## LaAlO3 in R-3c, Zn migration by the interstitial mechanism, rhombohedral, charge +2
HSE06 results
migration barrier in all three dimensions: 0.89 eV

## SbAsTeSe2 in R3m, F on Te's site
HSE06 results
(+1/0) charge transition level above the VBM: 0.48 eV
(+1/0) charge transition level below the CBM: 0.00 eV